Calculated properties

1. CuPSe4 (space group C2/c): r2SCAN+rVV10 formation energy -0.07 eV per atom
2. Gd3NSe3 (space group Pnma): DFT-r2SCAN electron density of states mass 0.76 m_e, effective density of conduction states at 300 K 1.7e+19 per cm³, distance to the next conduction band of its spin 0.09 eV, distance to the conduction bottom of the other spin 0.01 eV, hole mass 1.2 m_e, hole density of states mass 0.96 m_e